At the MS-PBEl level, orthorhombic intermetallic MgTiAg4 in Cmmm, #65 shows an E_f of -0.13 eV per atom.

At the SCAN level, monoclinic CsAlTe2 (cesium aluminum telluride) in C2/c, #15 shows an E_f of -0.97 eV per atom.

At the LAK level, monoclinic Al2SSeTe in Cm, #8 (remark: doubtful: it includes the strain energy of another functional's geometry) shows an E_f of -0.85 eV per atom.

According to LDA, monoclinic Na2InNiF8 (sodium indium nickel fluoride) in P2/m, #10 (remark: doubtful: it includes the strain energy of another functional's geometry) has an E_f of -2.53 eV per atom.

According to MS2, tetragonal BaZnO2 (barium zinc oxide) in P4/nmm, #129 (remark: doubtful: it includes the strain energy of another functional's geometry) has an E_f of -2.13 eV per atom.

At the r2SCAN+D3(BJ)-ATM level, Pt2CuAl in Cmmm shows an E_f of -0.71 eV per atom.

According to GGA-PBEsol, BaSrLuFeO6 in F-43m has an E_f of -2.58 eV per atom.

At the HSE level, RuCrAs2 in Pmc21 (remark: doubtful: it includes the strain energy of another functional's geometry) shows an E_f of -0.37 eV per atom.

According to PET-OMAD-S+D3(BJ) (machine-learned potential), triclinic LuY3S4Te2 in P-1, #2 (P-1 ordering, 43% unlike pairs) has an E_f of -1.88 eV per atom.

According to GGA-PBEsol, Ru4IrCu3Al8 in Amm2 has an E_f of -0.58 eV per atom.

At the r2SCAN+rVV10 level, orthorhombic intermetallic NbRu2Co in Pmm2, #25 shows an E_f of -0.09 eV per atom.

At the HSE level, CaReF6 in R-3m shows an E_f of -2.85 eV per atom.

According to PET-MAD-S 1.6 (machine-learned potential), tetragonal NaAgZn2F6 (sodium silver zinc fluoride) in P4/mmm, #123 has an E_f of -2.37 eV per atom.

At the r²SCAN level, trigonal MoFeGaC (molybdenum iron gallium carbide) in P-3m1, #164 shows an E_f of -0.01 eV per atom.

At the SCAN level, Sr4Sb2O in I4mm shows an E_f of -1.77 eV per atom.

According to MACE-MPA-0 (machine-learned potential), monoclinic Ga2AlN3 (gallium aluminum nitride) in Cm, #8 (Cm ordering, 50% unlike pairs) has an E_f of -0.84 eV per atom.

At the GGA-PBEsol level, tetragonal Cu4MnTe4 (copper manganese telluride) in I-42m, #121 shows an E_f of -0.04 eV per atom.

According to rev-vdW-DF2, monoclinic ordered Ge0.2Si0.8C in Cm, #8 (remark: doubtful: it includes the strain energy of another functional's geometry) has an E_f of -0.18 eV per atom.

At the GGA-PBEsol level, tetragonal intermetallic Gd2Ni2In in P4/mbm, #127 shows an E_f of -0.51 eV per atom.

According to PET-OMAD-S (machine-learned potential), tetragonal Ca2Sr2Sb2Te in I4/mmm, #139 has an E_f of -0.94 eV per atom.

At the r²SCAN level, YIrSi3 in I4mm shows an E_f of -0.83 eV per atom.

According to GGA-PBEsol, SrSnS2 in Amm2 has an E_f of -1.34 eV per atom.

According to SCAN, KGaS2 in I-42d has an E_f of -1.19 eV per atom.

At the MS1 level, hexagonal MgTi4SiC2 in P-6m2, #187 shows an E_f of -0.63 eV per atom.